Calculated properties

PBE gives ordered Sn₀.₅Ge₀.₅Te in #123 (+2% biaxial strain in the (100) plane) a volume of 31.5 Å³/atom.